Computed values

[ReO3F(OH)]⁻(aq), distorted trigonal bipyramidal, singlet | B3LYP-D4/C-PCM with no outer waters | O-H bond length of the most positive H: 0.973 Å | zero-point energy: 65.4 kJ/mol | coordination number of Re: 5
aqueous [Co(C2H3O3)(H2O)4]⁺, octahedral, quartet, ligand bound by 1 alcohol OH and 1 carboxyl O, protonated at coordinated alcohol O; ligand, in any protonation state: glycolate | B3LYP-D4/C-PCM with no outer waters | O-H bond length of the most positive H: 0.971 Å | zero-point energy: 404.5 kJ/mol | coordination number of Co: 6
[MoF2(OH)3(H2O)]⁻(aq), distorted octahedral, triplet | B3LYP-D4/C-PCM with no outer waters | O-H bond length of the most positive H: 0.971 Å | zero-point energy: 176.0 kJ/mol | coordination number of Mo: 6
[Ge(C2H4NO2)2(OH)2](aq), octahedral, singlet, ligand bound by 2 amine N and 2 carboxyl O; ligand, in any protonation state: glycinate | B3LYP-D4/C-PCM with no outer waters | O-H bond length of the most positive H: 0.969 Å | zero-point energy: 447.8 kJ/mol | coordination number of Ge: 6
[Cu(C6H6O7)(H2O)3](aq), octahedral, doublet, ligand bound by 1 alcohol OH and 2 carboxyl O, protonated at carboxyl O and coordinated alcohol O; ligand, in any protonation state: citrate | B3LYP-D4/C-PCM with no outer waters | O-H bond length of the most positive H: 0.972 Å | zero-point energy: 534.7 kJ/mol | coordination number of Cu: 6
[CoF2(OH)(H2O)3](aq), octahedral, singlet | B3LYP-D4/C-PCM with no outer waters (remark: a closed shell was kept, though an open one is lower) | O-H bond length of the most positive H: 0.975 Å | zero-point energy: 248.2 kJ/mol | coordination number of Co: 6
aqueous-phase [FeI(H2O)5]2+, octahedral, sextet | B3LYP-D4/C-PCM with no outer waters | O-H bond length of the most positive H: 0.973 Å | zero-point energy: 327.5 kJ/mol | coordination number of Fe: 6
[WF6(H2O)](aq), capped trigonal prismatic, singlet | B3LYP-D4/C-PCM with no outer waters | O-H bond length of the most positive H: 0.975 Å | zero-point energy: 104.9 kJ/mol | coordination number of W: 7
aqueous [HfF4(H2O)2], octahedral, singlet | B3LYP-D4/C-PCM with no outer waters | O-H bond length of the most positive H: 0.972 Å | zero-point energy: 141.7 kJ/mol | coordination number of Hf: 6
aqueous-phase [Pt(NH3)3(H2O)]2+, square planar, singlet | B3LYP-D4/C-PCM with no outer waters | O-H bond length of the most positive H: 0.974 Å | zero-point energy: 378.7 kJ/mol | coordination number of Pt: 4
aqueous [Co(NH3)5(H2O)]²⁺, octahedral, quartet | B3LYP-D4/C-PCM with no outer waters | O-H bond length of the most positive H: 0.970 Å | zero-point energy: 558.8 kJ/mol | coordination number of Co: 6
aqueous [Pb(NO3)(H2O)4]⁺, roughly square pyramidal, singlet, ligand bound by 1 O; ligand, in any protonation state: nitrate | B3LYP-D4/C-PCM with no outer waters | O-H bond length of the most positive H: 0.972 Å | zero-point energy: 293.1 kJ/mol | coordination number of Pb: 5
aqueous-phase [Cu(C3H3O4)(H2O)4]+, square pyramidal, doublet, ligand bound by 1 carboxyl O, protonated at carboxyl O; ligand, in any protonation state: malonate | B3LYP-D4/C-PCM with no outer waters | O-H bond length of the most positive H: 0.972 Å | zero-point energy: 436.9 kJ/mol | coordination number of Cu: 5
aqueous-phase [Zn(C5H7O2)(H2O)4]+, octahedral, singlet, ligand bound by 2 carbonyl O; ligand, in any protonation state: acetylacetonate | B3LYP-D4/C-PCM with no outer waters | O-H bond length of the most positive H: 0.971 Å | zero-point energy: 545.4 kJ/mol | coordination number of Zn: 6
aqueous [Cu(NH2OH)(H2O)3]⁺, roughly seesaw, singlet, ligand bound by 1 amine N, protonated at O on N; ligand, in any protonation state: hydroxylamine | B3LYP-D4/C-PCM with no outer waters | O-H bond length of the most positive H: 0.971 Å | zero-point energy: 300.0 kJ/mol | coordination number of Cu: 4
[ZnCl3(OH)]²⁻(aq), tetrahedral, singlet | B3LYP-D4/C-PCM with no outer waters | O-H bond length of the most positive H: 0.968 Å | zero-point energy: 37.5 kJ/mol | coordination number of Zn: 4
aqueous-phase [Fe(C3H4N2)(H2O)5]2+, octahedral, quintet, ligand bound by 1 ring N, protonated at ring N; ligand, in any protonation state: imidazole | B3LYP-D4/C-PCM with no outer waters | O-H bond length of the most positive H: 0.971 Å | zero-point energy: 509.0 kJ/mol | coordination number of Fe: 6
aqueous [ReO2F3(H2O)], distorted octahedral, singlet | B3LYP-D4/C-PCM with no outer waters | O-H bond length of the most positive H: 0.973 Å | zero-point energy: 100.4 kJ/mol | coordination number of Re: 6
[AsO2(OH)2]⁻(aq), tetrahedral, singlet | B3LYP-D4/C-PCM with no outer waters | O-H bond length of the most positive H: 0.973 Å | zero-point energy: 85.8 kJ/mol | coordination number of As: 4
[TeF(OH)3(H2O)](aq), distorted square pyramidal, singlet | B3LYP-D4/C-PCM with no outer waters | O-H bond length of the most positive H: 0.971 Å | zero-point energy: 168.5 kJ/mol | coordination number of Te: 5
aqueous-phase [Pb(C6H5N3)(H2O)4]2+, roughly square pyramidal, singlet, ligand bound by 1 ring N, protonated at ring N; ligand, in any protonation state: benzotriazole | B3LYP-D4/C-PCM with no outer waters | O-H bond length of the most positive H: 0.972 Å | zero-point energy: 534.0 kJ/mol | coordination number of Pb: 5
[Bi(C2H5O7P2)(OH)(H2O)4]⁻(aq), distorted pentagonal bipyramidal, singlet, ligand bound by 2 phosphoryl O, protonated at alcohol O and phosphoryl O; ligand, in any protonation state: 1-hydroxyethane-1,1-diphosphonate | B3LYP-D4/C-PCM with no outer waters | O-H bond length of the most positive H: 0.971 Å | zero-point energy: 537.3 kJ/mol | coordination number of Bi: 7
aqueous-phase [Zn(HSO4)(H2O)5]+, octahedral, singlet, ligand bound by 1 sulfuryl O, protonated at sulfuryl O; ligand, in any protonation state: sulfate | B3LYP-D4/C-PCM with no outer waters | O-H bond length of the most positive H: 0.973 Å | zero-point energy: 400.2 kJ/mol | coordination number of Zn: 6
[Cu(C2H2N3)(H2O)](aq), linear, singlet, ligand bound by 1 ring N; ligand, in any protonation state: 1,2,3-triazole | B3LYP-D4/C-PCM with no outer waters | O-H bond length of the most positive H: 0.973 Å | zero-point energy: 191.8 kJ/mol | coordination number of Cu: 2
[Au(C2O4)(OH)(H2O)](aq), square planar, singlet, ligand bound by 2 carboxyl O; ligand, in any protonation state: oxalate | B3LYP-D4/C-PCM with no outer waters | O-H bond length of the most positive H: 0.978 Å | zero-point energy: 173.2 kJ/mol | coordination number of Au: 4
aqueous [Cr(C5H7O2)(H2O)4]²⁺, octahedral, quartet, ligand bound by 2 carbonyl O; ligand, in any protonation state: acetylacetonate | B3LYP-D4/C-PCM with no outer waters | O-H bond length of the most positive H: 0.974 Å | zero-point energy: 561.5 kJ/mol | coordination number of Cr: 6
aqueous-phase [Ga(C4H5NO4)(H2O)3]+, octahedral, singlet, ligand bound by 1 amine N and 2 carboxyl O; ligand, in any protonation state: iminodiacetate | B3LYP-D4/C-PCM with no outer waters | O-H bond length of the most positive H: 0.974 Å | zero-point energy: 468.2 kJ/mol | coordination number of Ga: 6
aqueous [SnF(OH)(H2O)2], seesaw, singlet | B3LYP-D4/C-PCM with no outer waters | O-H bond length of the most positive H: 0.972 Å | zero-point energy: 158.8 kJ/mol | coordination number of Sn: 4
[SbF2(OH)3]²⁻(aq), roughly square pyramidal, singlet | B3LYP-D4/C-PCM with no outer waters | O-H bond length of the most positive H: 0.973 Å | zero-point energy: 105.2 kJ/mol | coordination number of Sb: 5
[Hf(C5H7O2)(OH)3(H2O)](aq), distorted octahedral, singlet, ligand bound by 2 carbonyl O; ligand, in any protonation state: acetylacetonate | B3LYP-D4/C-PCM with no outer waters | O-H bond length of the most positive H: 0.971 Å | zero-point energy: 449.1 kJ/mol | coordination number of Hf: 6
aqueous-phase [Ni(NH3)2(H2O)4]2+, octahedral, triplet | B3LYP-D4/C-PCM with no outer waters | O-H bond length of the most positive H: 0.971 Å | zero-point energy: 458.7 kJ/mol | coordination number of Ni: 6
aqueous-phase [Ru(C6H5N3)(OH)(H2O)4]2+, octahedral, doublet, ligand bound by 1 ring N, protonated at ring N; ligand, in any protonation state: benzotriazole | B3LYP-D4/C-PCM with no outer waters | O-H bond length of the most positive H: 0.974 Å | zero-point energy: 593.0 kJ/mol | coordination number of Ru: 6